DFT results

orthorhombic Ge₁₁Si₅O₃₂ (#65) by r2SCAN, averaged at 300 K, over all directions → ⟨mh*⟩ 1.54 m₀
trigonal BiSn₄Ga (#164) by DFT-r2SCAN → calculated VBM–CBM gap 0.00 eV
tetragonal Rh₄Sc₂SrBa (#123) by DFT-r2SCAN → total magnetic moment per atom 0.00 μB/atom
monoclinic CrNi₁₅TlSi₇O₃₂ (#8) by r2SCAN+U (remark: the magnetic order is undecided) → total magnetic moment per atom 0.02 μB/atom
triclinic FeGeO₃ (#1) by r2SCAN+U → total magnetic moment per atom 0.00 μB/atom
orthorhombic HfNiF₇ (#19) by r2SCAN+rVV10 → calculated VBM–CBM gap 0.76 eV
Sr5Rh2Bi (I4/mcm) by DFT-r2SCAN → formation energy E_f of the most favorable swap defect between two different elements 0.96 eV
tetragonal MnLa₂BaO₅ (#140) by r2SCAN+U → enthalpy of formation -3.19 eV atom⁻¹